Q: What does r²SCAN+rVV10 give for an antipolar Pbca HfO2 (100) slab in vacuum (6 cation layers) (indexed on a 10.0 × 5.2 × 5.0 Å cell, with 2 NH3 taken up on each face per 26 Å² cell) (remark: not checked against measurements)?
A: The surface relaxation of the metal-layer spacing d_1,2 compared with the bulk crystal (first layer outermost, mean of both surfaces) is -1.5 % and the surface relaxation of the metal-layer spacing d_3,4 compared with the bulk crystal (first layer outermost, mean of both surfaces) is -0.2 %.

Q: What does r²SCAN+rVV10 give for a free-standing (10-10) film of 10 cation layers cut from α (corundum, R-3c) Ga2O3 (indexed on a 5.0 × 5.0 × 13.4 Å cell, with 3 H2O taken up on each face per 67 Å² cell) (remark: not checked against measurements)?
A: The surface relaxation of the metal-layer spacing d_1,2 compared with the bulk crystal (first layer outermost, mean of both surfaces) is 2.7 %, the surface relaxation of the metal-layer spacing d_2,3 compared with the bulk crystal (first layer outermost, mean of both surfaces) is 1.2 %, the surface relaxation of the metal-layer spacing d_3,4 compared with the bulk crystal (first layer outermost, mean of both surfaces) is -0.5 %, the surface relaxation of the metal-layer spacing d_4,5 compared with the bulk crystal (first layer outermost, mean of both surfaces) is 0.1 % and the surface relaxation of the metal-layer spacing d_5,6 compared with the bulk crystal (first layer outermost, mean of both surfaces) is -0.2 %.

Task: estimate the r²SCAN+rVV10 result for an unsupported (110) nanosheet comprising 8 cationic layers of m-Hf0.5Zr0.5O2 (P21/c) (Hf and Zr in alternate planes, with 3 HF taken up on each face per 38 Å² cell) (remark: not checked against measurements; sensitive to the arrangement of H).
Answer: interlayer relaxation between cation layers 1 and 2 relative to the bulk (numbered from the surface with the higher vacuum level) 4.3 %, interlayer relaxation between cation layers 2 and 3 relative to the bulk (numbered from the surface with the higher vacuum level) -2.2 %, interlayer relaxation between cation layers 3 and 4 relative to the bulk (numbered from the surface with the higher vacuum level) 2.4 %, interlayer relaxation between cation layers 4 and 5 relative to the bulk (numbered from the surface with the higher vacuum level) -1.2 %, interlayer relaxation between cation layers 5 and 6 relative to the bulk (numbered from the surface with the higher vacuum level) 2.3 % and interlayer relaxation between cation layers 6 and 7 relative to the bulk (numbered from the surface with the higher vacuum level) -2.2 %

Q: What does r²SCAN+rVV10 give for an isolated GaN(0001) slab of 6 cation planes built from the P6_3mc wurtzite phase (2×2 cell, with 4 × (F⁻ added on the positive face and H⁺ added on the negative face) per 35 Å² cell) (remark: not checked against measurements; the relaxation didn't fully converge)?
A: The cation layer 1–2 spacing change vs. bulk (layer 1 at the positive polar face) is 2.8 %, the cation layer 2–3 spacing change vs. bulk (layer 1 at the positive polar face) is 0.7 %, the cation layer 3–4 spacing change vs. bulk (layer 1 at the positive polar face) is 0.6 %, the cation layer 4–5 spacing change vs. bulk (layer 1 at the positive polar face) is 0.6 % and the cation layer 5–6 spacing change vs. bulk (layer 1 at the positive polar face) is 0.9 %.

Q: What does r²SCAN+rVV10 give for a free-standing (101) film of 6 cation layers cut from rutile (P42/mnm) GeO2 (2×1 cell, with 5 HF taken up on each face per 46 Å² cell) (remark: not checked against measurements; some molecules are loosely bound and turn easily; sensitive to the arrangement of H)?
A: The interlayer relaxation between cation layers 1 and 2 relative to the bulk (numbered from the surface with the higher vacuum level) is 0.2 %, the interlayer relaxation between cation layers 2 and 3 relative to the bulk (numbered from the surface with the higher vacuum level) is 0.0 %, the interlayer relaxation between cation layers 3 and 4 relative to the bulk (numbered from the surface with the higher vacuum level) is 0.0 %, the interlayer relaxation between cation layers 4 and 5 relative to the bulk (numbered from the surface with the higher vacuum level) is 0.0 % and the interlayer relaxation between cation layers 5 and 6 relative to the bulk (numbered from the surface with the higher vacuum level) is 0.2 %.

Task: estimate the r²SCAN+rVV10 result for an isolated AlN(0001) slab of 6 cation planes built from the P6_3mc wurtzite phase (2×2 cell, with 1 × (F⁻ added on the positive face and H⁺ added on the negative face) per 33 Å² cell, faces named by its polarization as cut) (remark: not checked against measurements; the film left that phase as it relaxed, and what it became depends on the search).
Answer: cation layer 1–2 spacing change vs. bulk (layer 1 at the positive polar face) -4.5 %, cation layer 2–3 spacing change vs. bulk (layer 1 at the positive polar face) 10.2 %, cation layer 3–4 spacing change vs. bulk (layer 1 at the positive polar face) -2.1 %, cation layer 4–5 spacing change vs. bulk (layer 1 at the positive polar face) 9.1 % and cation layer 5–6 spacing change vs. bulk (layer 1 at the positive polar face) -4.6 %